DFT results

[r2SCAN molecular dynamics] initially bare Cu(110), then modified (added S: 2.8 per nm²), recoil ejection of S from the surface, kick along the outward normal to the S atom, which has 5 S-Cu bonds to the surface and is outermost, 0.72 nm² cell at 0 K, one trajectory after a recoil of 5.594 eV: peak pull-back force F_max(S) = 3.13 eV/Å, upward shift of the sulfur atom where the force is largest = 1.14 Å, ejection angle from the surface normal as the S clears the surface = 0 degrees, tangential kinetic energy of the sulfur atom as it breaks free of the surface = 0.00 eV, total kinetic energy of the slab atoms at the moment the S comes clear = 0.15 eV, maximum slab-atom displacement d_max as the S clears the surface = 0.19 Å